First-principles data

compound; symmetry; system; theory; difference between the largest and the smallest expansion along the cell's axes, from 300 K to 1200 K, in dynamics under a universal potential [10⁻⁶/K]
NiSnSb2; P-1; temperature: 1200; PET-MAD; 1.7